Computed values

Nb3Te2 in I4/mmm, no. 139, neutral Nb vacancy (9-fold site), cell size N_atoms = 25 by HSE06+D3(BJ) => DOS near E_F (about ±0.4 eV) 0.422 states/eV per atom
SrY4Se5 in R-3m, no. 166, Lu-on-Y substitution (site 2 of 2), 25% Lu-doped by r²SCAN+rVV10 => DOS near E_F (about ±0.4 eV) 0.392 states/eV per atom
Cu4SnSb in F-43m, no. 216, Mg-on-Sn substitution, substitution level 1/4 by DFT-r2SCAN => DOS near E_F (about ±0.4 eV) 0.314 states/eV per atom
Zr2NbSi2 in P4/mbm, no. 127 by HSE12s => DOS near E_F (about ±0.4 eV) 0.393 states/eV per atom
ZrCu5Al7 in C2, neutral Al-on-Cu antisite (next to 6 Al and 4 Cu), 26-atom cell by vdW-DF-cx => DOS near E_F (about ±0.4 eV) 0.279 states/eV per atom
SrAuZnSi2 in I-4m2, no. 119, neutral Au vacancy, cell size N_atoms = 25 by MS0 => DOS near E_F (about ±0.4 eV) 0.241 states/eV per atom
RhPdCu6 in P4/mmm, neutral Cu vacancy (next to 8 Cu and 4 Pd), 32-atom cell by DFT-PBEsol => DOS near E_F (about ±0.4 eV) 0.709 states/eV per atom
AgCuGa in P-6m2, no. 187, Ge-on-Ga substitution, substitution level 1/12 by DFT-PBEsol => DOS near E_F (about ±0.4 eV) 0.284 states/eV per atom
Ca5Zn2Al in Fmmm, no. 69, Hg-on-Zn substitution, substitution level 1/8 by r²SCAN+SOC => DOS near E_F (about ±0.4 eV) 0.746 states/eV per atom
CoPd2Ni9 in P4/mmm, no. 123, neutral Pd antisite on the Ni site (site 2 of 4), cell size N_atoms = 48 by r²SCAN+rVV10 => DOS near E_F (about ±0.4 eV) 1.101 states/eV per atom, electron spin polarization in an energy window around E_F -73.92 %, total spin magnetic moment of the cell 38.62 Bohr magnetons, largest local spin magnetic moment μ_spin 2.110 Bohr magnetons
Rb2CoS2 in Ibam, no. 72 by DFT-r2SCAN (remark: not the ground state) => DOS near E_F (about ±0.4 eV) 0.055 states/eV per atom, electron spin polarization in an energy window around E_F -95.44 %, largest local spin magnetic moment μ_spin 2.440 Bohr magnetons
Cu4Al in P213 by DFT-HSE06 => DOS near E_F (about ±0.4 eV) 0.207 states/eV per atom
La2RuNi3Si4 in P-4m2, no. 115 by vdW-DF3-opt1 => DOS near E_F (about ±0.4 eV) 0.501 states/eV per atom
CaCo2SiGe in I4mm, no. 107, neutral N interstitial, cell size N_atoms = 25 by DFT (LDA) => DOS near E_F (about ±0.4 eV) 0.550 states/eV per atom
Nb4VC2N3 in P3m1, no. 156 by DFT (LDA) => DOS near E_F (about ±0.4 eV) 0.501 states/eV per atom
CuSbF6 in P-31c, no. 163, Ni-on-Cu substitution, substitution level 1/6 by DFT-PBEsol => DOS near E_F (about ±0.4 eV) 0.234 states/eV per atom, electron spin polarization in an energy window around E_F -28.40 %, total spin magnetic moment of the cell 1.849 Bohr magnetons, largest local spin magnetic moment μ_spin 1.543 Bohr magnetons
Hf3ZrC4 in Pm-3m, no. 221, neutral Zr vacancy, cell size N_atoms = 32 by DFT-r2SCAN (remark: doubtful: the cell's symmetry or starting geometry may have kept it from a lower structure) => DOS near E_F (about ±0.4 eV) 0.232 states/eV per atom
SrAl12 in I4/mmm, no. 139, neutral Al vacancy (site 3 of 3), cell size N_atoms = 52 by rev-vdW-DF2 => DOS near E_F (about ±0.4 eV) 0.414 states/eV per atom
Pt3Cu2Al10 in I4/mmm by DFT-PBEsol => DOS near E_F (about ±0.4 eV) 0.358 states/eV per atom
Ti2Si in I4/mcm, no. 140, C-on-Si substitution, substitution level 1/8 by BEEF-vdW => DOS near E_F (about ±0.4 eV) 0.703 states/eV per atom
Pt3Pd13 in Amm2, no. 38, Zn-on-Pd substitution (site 2 of 7), substitution level 1/26 by DFT-HSE06 => DOS near E_F (about ±0.4 eV) 1.046 states/eV per atom
RhAg8 in I4/mmm, no. 139 by r²SCAN+SOC => DOS near E_F (about ±0.4 eV) 0.409 states/eV per atom
Ta4NiAl in P4/mcc, no. 124 by rev-vdW-DF2 => DOS near E_F (about ±0.4 eV) 0.768 states/eV per atom
Fe5GaP in P4/mmm, no. 123, Ni-on-Fe substitution (12-fold site), substitution level 1/20 by DFT-HSE06 => DOS near E_F (about ±0.4 eV) 0.339 states/eV per atom, electron spin polarization in an energy window around E_F -15.97 %, total spin magnetic moment of the cell 56.58 Bohr magnetons, largest local spin magnetic moment μ_spin 3.119 Bohr magnetons
Mg14YMn in P-6m2, no. 187, Cd-on-Mg substitution (next to 12 Mg), substitution level 1/42 by DFT-PBEsol => DOS near E_F (about ±0.4 eV) 0.566 states/eV per atom, electron spin polarization in an energy window around E_F -17.96 %, total spin magnetic moment of the cell 12.78 Bohr magnetons, largest local spin magnetic moment μ_spin 3.995 Bohr magnetons
YRhGa in Pnma, no. 62, In-on-Ga substitution, substitution level 1/8 by DFT-r2SCAN => DOS near E_F (about ±0.4 eV) 0.552 states/eV per atom
FeMn2S4 in Cm, no. 8, neutral Fe interstitial, cell size N_atoms = 28 by DFT-HSE06 => DOS near E_F (about ±0.4 eV) 0.158 states/eV per atom, electron spin polarization in an energy window around E_F -10.71 %, total spin magnetic moment of the cell 6.163 Bohr magnetons, largest local spin magnetic moment μ_spin 4.142 Bohr magnetons
ScIrCoB2 in I-4m2, no. 119, neutral B vacancy, cell size N_atoms = 25 by OFR2 => DOS near E_F (about ±0.4 eV) 0.563 states/eV per atom
VIr4Ga3 in C2/m, no. 12 by DFT (LDA) => DOS near E_F (about ±0.4 eV) 0.507 states/eV per atom, electron spin polarization in an energy window around E_F 16.52 %, largest local spin magnetic moment μ_spin 0.247 Bohr magnetons
Nb3Ir in Pm-3n, no. 223 by HISS => DOS near E_F (about ±0.4 eV) 0.431 states/eV per atom
Y3Cu2Pd2Ga4 in Cm by mBEEF => DOS near E_F (about ±0.4 eV) 0.566 states/eV per atom
CuGePS in R3m, Ga substituting for Ge, 1 in 13 by N12 => DOS near E_F (about ±0.4 eV) 0.160 states/eV per atom